clean Ru(0001), reaction [C12H28NSi]* + Hf(NMe2)4 → NMe2* + [C12H28NSi]Hf(NMe2)3* (Hf(NMe2)4 = tetrakis(dimethylamido)hafnium) at a full inhibitor layer of (dimethylamino)dimethyl(octyl)silane (bound by SiMe2(nOct)(NMe2) → SiC12H28N* + ½ H2; 1.9 per nm²), lateral cell area: 1.57 nm² by r2SCAN+rVV10 (remark: an unconfirmed saddle) → Bader charge of the reacting Ru atom at the transition state 0.06 e